Calculated properties

trigonal MnCd5S5Se (P3m1), at 0.5 GPa by r²SCAN -> magnetization M 0.42 μB/atom
orthorhombic PtFe7 (Cmmm) by optB88-vdW -> magnetization M 2.17 μB/atom
tetragonal Pd2MnSb (P4/mmm), spins ferromagnetic by PW91 -> magnetization M 1.03 μB/atom [experiment: Pd2MnSb (L21): saturation moment per atom = 1.1 μB (spontaneous magnetisation at 4.2 or 5 K)]
orthorhombic InMn3Ti3Sb (Amm2), +2.4% biaxial strain in the (001) plane, other dimensions held by optB88-vdW (remark: doubtful) -> magnetization M 0.56 μB/atom